Formula	Space group	Case	Functional	Remark	Result
Cl1 Cu2 I1	R-3m	-	GGA-PBE	-	average volume per atom 20.5 Å^3/atom
Al1 Ga1 S3	C2/m	-	GGA-PBE	-	density ρ 3.276 g cm⁻³; mean distance to the closest neighbouring atom 2.330 Å; lattice parameter a 15.53 Å; lattice parameter b 3.658 Å; lattice parameter c 7.060 Å; β (conventional cell) 102.9 degrees
Ca2 Ga1 O6 V1	Fm-3m	-	PBE+U	-	lattice parameter a 7.671 Å
hcp Cu	-	-	GGA-PBEsol	-	lowest Γ-point phonon frequency excluding acoustic modes (imaginary reported as negative) 111.8 1/cm
HfCoGe2Si2	R3m	-3% biaxial strain in the (11-20) plane	GGA-PBE	doubtful	total energy per atom referenced to zero strain 22.75 meV per atom
Co4InGe	P-6m2	-	BLYP	-	magnetic moment 0.64 Bohr magnetons per atom
Sn2GeSiO8	Cmmm	-2% uniaxial strain along [010]	MACE-MPA-0+D3(BJ) (machine-learned potential)	-	total energy per atom referenced to zero strain 5.721 meV per atom; σ_uniaxial (tensile > 0) -9.086 GPa
Al1 C2 Hf3	P6₃/mmc	in the Ta₃AlC₂ lattice	r2SCAN meta-GGA	-	electronic density of states near the Fermi level (within about 0.4 eV) 0.238 states/eV per atom